Simulation summary

Formula & Symmetry & Case & measured & Method & Remark & Electron band mass [m₀] \\
\hline
zinc-blende SiGe & - & at 0.5 GPa & - & optB86b-vdW & - & 0.27 \\
moissanite-6H (silicon carbide) & - & - & electron mass = 0.61 m_e (6H) & PBEsol & - & 0.49 \\
rock-salt LiCl & Fm-3m & +2.4% biaxial strain in the (001) plane & - & PBEsol & - & 0.46 \\
BaMg$_2$Sb$_2$ & P$\bar{3}$m1, trigonal & at 1.5 GPa & - & LAK & - & 0.36 \\
GaAl$_2$N$_3$ & I4/mmm, tetragonal & - & - & LDA & - & 0.46 \\
GaInN$_2$ & P$\bar{4}$m2, tetragonal & - & - & PBEsol & doubtful: the gap is so narrow that the bands may be inverted & 0.05 \\
tetragonal rutile tin dioxide & - & +1.5% biaxial strain in the (001) plane & unstrained SnO2 (P42/mnm): electron mass = 0.3 m_e (density-of-states) & mBJ & - & 0.29 \\
cubic aluminum phosphide & - & +2% uniaxial strain along [001], other dimensions held & - & PBE & - & 0.34 \\